DFT results

[r²SCAN] InAu₄Y (space group Cmmm): unscreened plasma energy of the conduction electrons = 5.01 eV, lowest principal unscreened plasma frequency = 4.73 eV, ħω of the lowest plasmon = 11.44 eV, plasmonic figure of merit −ε′/ε″ at 633 nm = 0.32, fraction of incident sunlight absorbed by an opaque specimen = 36 %, daylight transmission at 10 nm thickness = 23 %
[r²SCAN+rVV10] CoSeI (space group Pmmn): magnetization = 0.014 T, degree of spin polarisation at the Fermi energy = 30 %
[r²SCAN] GaPt₄Ti₅ (space group P4/mmm) (remark: metallic, and in good metals electrons carry most of the heat): ratio of bulk modulus to shear modulus = 1.92, longitudinal speed of sound = 5.16 km s⁻¹, shear wave velocity = 2.86 km s⁻¹, average sound velocity = 3.19 km s⁻¹, Debye temperature = 381 K, minimum lattice thermal conductivity = 0.98 W m⁻¹ K⁻¹
[r²SCAN] ScZr2Fe (space group Imm2): scandium 3d density of states at the Fermi energy per eV per scandium atom = 0.58, zirconium 4d density of states at the Fermi energy per eV per zirconium atom = 0.63, iron 3d density of states at the Fermi energy per eV per iron atom = 0.44
[r²SCAN+rVV10] Pu₂LaK₃Se₆ (space group C2/m): E_f = -1.92 eV per atom
[r²SCAN] In₅PtZr (space group P4/mmm): E_f = -0.37 eV per atom
[r²SCAN] NiGdBC (space group P4/nmm): total magnetic moment per atom = 1.76 μ_B/atom
[r²SCAN] HfK₂F₆ (space group C2/c): EFG Vzz (K) = -1.21 ×10²¹ V/m², asymmetry parameter of the electric field gradient at K = 0.09, absolute value of eQV_zz/h at the potassium nucleus = 1.77 MHz, K NQR frequency ν_NQR (highest line) = 0.885 MHz, EFG Vzz (Hf) = 23.6 ×10²¹ V/m², asymmetry parameter of the electric field gradient at Hf = 0.92
[r²SCAN] CoMnGe (space group P4/nmm): g(EF) = 0.47 per eV per atom
[r²SCAN shifted to the HSE06 gap] CaSb₃O₁₃P₃ (space group P2₁/m): long-wavelength refractive index = 1.88, ε_inf = 3.52, n(589 nm) = 1.93, optical anisotropy Δn in the long-wavelength limit = 0.105, birefringence Δn at 589 nm = 0.131, constringence = 19
[r²SCAN+rVV10] SrMgSbI (space group R-3m): absolute value of eQV_zz/h at the magnesium nucleus = 0.136 MHz, Mg NQR frequency ν_NQR (highest line) = 0.041 MHz, EFG Vzz (Sb) = -0.61 ×10²¹ V/m², asymmetry parameter of the electric field gradient at Sb = 0.00, absolute value of eQV_zz/h at the antimony nucleus = 8.02 MHz, Sb NQR frequency ν_NQR (highest line) = 2.41 MHz
[r²SCAN+U] CrGeVO6 (space group P42nm): ratio of bulk modulus to shear modulus = 2.02, longitudinal speed of sound = 8.58 km s⁻¹, shear wave velocity = 4.68 km s⁻¹, average sound velocity = 5.22 km s⁻¹, Debye temperature = 731 K, minimum lattice thermal conductivity = 2.2 W m⁻¹ K⁻¹
[r²SCAN+U] VMnO₄ (space group Pc): electron DOS mass mde = 1.4 m_0, Nc at 300 K = 4.4e+19 cm⁻³, ΔE to next CB (same spin) = 0.46 eV, energy of the opposite-spin conduction band minimum above the CBM = 0.75 eV, effective mass of a hole (m*h) = 4.6 m_0, valence band DOS mass = 5.8 m_0
[r²SCAN] AuAg₂Y₃ (space group P4/mmm): reflectivity at 450 nm = 30 %, reflectivity at 550 nm = 39 %, reflectivity at 633 nm = 53 %, reflectivity at 650 nm = 56 %
[r²SCAN+U] Ti₂LaCaO₆ (space group Pc): effective density of states for holes at T = 300 K = 2.2e+20 cm⁻³, energy separation to the next valence band of the same spin = 0.00 eV
[r²SCAN] Zn₂AgCa₂ (space group C2/c): EFG Vzz (Zn) = 2.94 ×10²¹ V/m², asymmetry parameter of the electric field gradient at Zn = 0.39, absolute value of eQV_zz/h at the zinc nucleus = 8.67 MHz, Zn NQR frequency ν_NQR (highest line) = 2.53 MHz
[r²SCAN+rVV10] Ba2Pd4Bi3As (space group P-4m2): real part of the dielectric function at 633 nm = -4.6, ε2 at 633 nm = 8.1
[r²SCAN] Al₅Co₂Zr₄ (space group P2/m): closest Zr–Co contact distance = 2.59 Å, closest Co–Al contact distance = 2.62 Å, dNN(Al–Al) = 2.69 Å
[GW (G₀W₀@r²SCAN)] AlFeF₅ (space group Immm): calculated lowest direct bandgap = 6.60 eV, bandgap calculated with spin–orbit coupling (SOC) = 6.58 eV, VBM quasiparticle weight Z = 0.77, spectral weight of the quasiparticle peak at the CBM = 0.76
[r²SCAN] Cs2CO3 (space group P21/c): electron DOS mass mde = 0.56 m_0, Nc at 300 K = 1.1e+19 cm⁻³, ΔE to next CB = 0.94 eV, effective mass of a hole (m*h) = 28 m_0, valence band DOS mass = 23 m_0, effective density of states for holes at T = 300 K = 2.7e+21 cm⁻³
[r²SCAN] RbEuS₂O₈ (space group C2/c): VBM offset between the two spin channels = 0.05 eV, absolute difference between majority- and minority-spin CBM energies = 3.99 eV
[r²SCAN+rVV10] TiAg₂K₂S₄ (space group P4₂/mcm): E_f = -1.12 eV per atom
[r²SCAN] Al₆YLa₅ (space group Immm): g(EF) = 0.31 per eV per atom
[r²SCAN] BaNiRuAs2 (space group I-4m2): shear modulus of elasticity = 33.3 GPa, elastic modulus (E) = 86.8 GPa, Poisson ratio (ν) = 0.30, theoretical density = 7.17 g/cm3, inverse volume compressibility = 72.8 GPa, Ranganathan–Ostoja-Starzewski anisotropy index = 0.61
[r²SCAN] FeMn₅V₄ (space group P4/mmm): imaginary part of the interband dielectric function at 0.5 eV = 74, imaginary part of the interband dielectric function at 0.75 eV = 45, imaginary part of the interband dielectric function at 1 eV = 30, imaginary part of the interband dielectric function at 1.25 eV = 22, imaginary part of the interband dielectric function at 1.5 eV = 22, imaginary part of the interband dielectric function at 2 eV = 17
[r²SCAN+rVV10] C₁₂H₁₆Cd₅Cl₂N₂₈O₂ (space group P-1): N 2p orbital occupancy per atom = 3.3, N 2p-band center vs. VBM (occupied states) = -4.38 eV, H 1s orbital occupancy per atom = 0.7, H 1s-band center vs. VBM (occupied states) = -5.18 eV, Cl 3p orbital occupancy per atom = 5.7, Cl 3p-band center vs. VBM (occupied states) = -1.70 eV
[r²SCAN] Pt₂YCa (space group Pmn2₁): average net Bader charge per Ca atom = 1.38 e, average net Bader charge per Y atom = 1.76 e, average net Bader charge per Pt atom = -1.57 e
[r²SCAN] Pd₃RhZr₄ (space group Pm): resistivity–mean free path product along the worst axis = 21.0 ×10⁻¹⁶ Ω m²
[r²SCAN shifted to the HSE06 gap] CuBiSCl₂ (space group Cmcm): calculated energy difference ΔE (absorption onset minus band gap) = 0.47 eV, direct absorption edge (α = 10 μm⁻¹) = 2.63 eV, α at 589 nm (direct transitions only) = 1.0 per μm, ideal PCE at 0.5 μm absorber thickness (direct transitions only) = 18.1 %
[r²SCAN] GaCoY (space group C2/m): E_f = -0.41 eV per atom
[r²SCAN] Al₂GaPt₂NiTi₃ (space group Amm2): Ga 4s orbital occupancy per atom = 1.2, centroid of the occupied Ga 4s PDOS (EF = 0) = -7.26 eV, Ga 4p orbital occupancy per atom = 2.6, centroid of the occupied Ga 4p PDOS (EF = 0) = -3.53 eV, Al 3p orbital occupancy per atom = 2.5, centroid of the occupied Al 3p PDOS (EF = 0) = -3.52 eV
[r²SCAN] ZnPt₃Ba₂Si₄ (space group P-4m2): cell volume per atom = 19.7 A^3/atom